First-principles data

| Formula | Symmetry | System | Method | Remark | Result |
|---|---|---|---|---|---|
| 4H-silicon carbide | P63mc | Mg_Si-v_Si, Si(k) and Si(k) sites, total magnetization 1 μ_B (q = -1) and 2 μ_B (q = -2), metastable structure at q = -2 | hybrid DFT (HSE06) | the same atoms are lower as another defect; may be a broken-symmetry spin state; the spin is unsure; the pair isn't bound at some charges | offset ΔQ of the potential energy curve minima for charge states -1 and -2 1.25 amu^½ Å; ΔR_max between charge states -1 and -2 0.19 Å |
| monoclinic HfO2 | P21/c | La on Hf's site next to interstitial Cu, net spin 0 μB at charge 0 and 1 μB at charge -1, in a metastable form at charge 0 | DFT (r2SCAN) | one charge is never the lowest (negative U) | offset ΔQ of the potential energy curve minima for charge states 0 and -1 2.80 amu^½ Å; ΔR_max between charge states 0 and -1 0.21 Å |